orthorhombic Cu3Hf4Rh (#47) by r²SCAN → DOS(E_F) 0.84 per eV per atom
La2WCrC3 (Cm) by r²SCAN → DOS(E_F) 0.45 per eV per atom
cubic MgPtRuSc (#216) by r²SCAN → DOS(E_F) 0.48 per eV per atom
tetragonal FeRh2Ru (#123) by r²SCAN → DOS(E_F) 0.72 per eV per atom